At the DFT (PBE) level, lacunar spinel AlMo₄S₈ in F-43m shows a density of 4.71 g/cm³, an energy above competing phases of 26 meV/atom, a cohesive energy of 4.94 eV/atom and a states at Fermi level of 0.76 per eV per atom.